Simulation summary

Compound; Space group; Case; Functional; Remark; Result
ordered TlSbTe₀.₂₅S₁.₇₅; No. 1; -; vdW-DF-cx; -; net magnetic moment μ 0.00 μB/atom
Ti₂CuSn; No. 40; -; DFT (r2SCAN); -; average volume per atom 17.0 Å3/atom
Sc2B; P42/mnm; -; DFT (r2SCAN); -; "site magnetic moment (max.) 0.18 μB; Js 0.20 T; magnitude of the spin polarization at the Fermi level 67 %; energy of the lowest non-ferromagnetic order relative to the ferromagnetic state 33 meV per magnetic atom"
FeO2; I-42d; -; r2SCAN+U; -; net magnetic moment μ 0.00 μB/atom
Cu2GeO5; C2/c; -; DFT (r2SCAN); -; net magnetic moment μ 0.00 μB/atom
Li₄Pt₉H₂₇; No. 164; -; DFT (r2SCAN); -; "ρ 8.23 g/cc; energy above the convex hull of competing phases 5 meV per atom; E_coh 3.20 eV atom⁻¹; Fermi-level density of states 0.11 per eV per atom"
SrCoSb2S5; P21; -; DFT (r2SCAN); -; "site magnetic moment (max.) 2.33 μB; Js 0.00 T; energy of the lowest non-ferromagnetic order relative to the ferromagnetic state -39 meV per magnetic atom"
RuSiO₄; No. 63; -; DFT (r2SCAN); -; "ρ 4.85 g/cc; energy above the convex hull of competing phases 202 meV per atom; E_coh 5.63 eV atom⁻¹"
Ba4Fe5Ga3O16; P1; -; hybrid DFT (HSE06); -; "site magnetic moment (max.) 3.76 μB; Js 0.13 T; energy of the lowest non-ferromagnetic order relative to the ferromagnetic state -216 meV per magnetic atom"
In₂Ge₂Te(101) slab; No. 141; -; r2SCAN+rVV10; -; γ_surf 0.61 J m-2
Ti2Si; P63/mmc; -; DFT (r2SCAN); the magnetic order is undecided; net magnetic moment μ 0.00 μB/atom
Ga2SbAs3; P3m1; -; r2SCAN+rVV10; -; net magnetic moment μ 0.00 μB/atom
HfV₂O₅; No. 63; -; r2SCAN+U+rVV10; -; "site magnetic moment (max.) 1.49 μB; Js 0.00 T; energy of the lowest non-ferromagnetic order relative to the ferromagnetic state -12 meV per magnetic atom"
MnNb3Se8; R3m; (11-20) surface; r2SCAN+rVV10; -; γ_surf 1.16 J m-2
BaMnSc₂S₅; No. 36; -; DFT (r2SCAN); -; calculated band gap 1.12 eV
Re3SiAs6; I4/mmm; -; r2SCAN+rVV10; -; average volume per atom 16.5 Å3/atom